Q: What does r2SCAN give for Ba₄Tb₈Rh₁₄Ir₉ (P2/m, no. 10)?
A: The ρ is 12.51 g cm⁻³, the energy relative to the most stable decomposition products is 106 meV atom⁻¹ and the N(E_F) is 0.67 per eV per atom.

Q: What does r2SCAN give for CoIrAl₂ (Fm3̄m, no. 225)?
A: The ρ is 10.07 g cm⁻³, the crystal binding energy relative to isolated atoms is 5.57 eV atom⁻¹ and the N(E_F) is 0.225 per eV per atom.